compound  space group  system  method  result  lab value
GaCaSiH  P3m1  in the unit cell of CaGaGeH  LDA  lowest optical phonon at the zone centre (negative if imaginary) 159.4 cm⁻¹  -
2H-aluminum phosphide  -  under biaxial strain of +1% in the (0001) plane  PBEsol  lowest optical phonon at the zone centre (negative if imaginary) 100.4 cm⁻¹; mean electronic relative permittivity 8.432  unstrained AlP (F-43m): electronic permittivity 7.54
ordered AlP0.5As0.5  P-4m2  strained +4.5% in shear between [100] and [001]  PBE  lowest optical phonon at the zone centre (negative if imaginary) 120.5 cm⁻¹; mean electronic relative permittivity 8.846; long-wavelength refractive index (mean over directions) 2.974  -
ordered AlAs0.5Sb0.5  R3m  (0001) in-plane biaxial strain of +1.5%, no out-of-plane cell relaxation  MACE-MPA-0 (machine-learned potential)  lowest optical phonon at the zone centre (negative if imaginary) 60.80 cm⁻¹  -